formula; space group; theory; result
Zr6RuIn2; P-62m, #189; r²SCAN; "D(E) averaged from about 0.4 eV below to about 0.4 eV above EF 1.048 states/eV per atom; G_Hill 44.59 GPa; Hill Young's modulus EH 117.3 GPa; elastic stiffness constant C11 164.8 GPa; elastic stiffness constant C12 88.86 GPa; elastic stiffness constant C13 71.95 GPa"
Ta3NbTi2C6; P3m1, #156; HSE06; D(E) averaged from about 0.4 eV below to about 0.4 eV above EF 0.274 states/eV per atom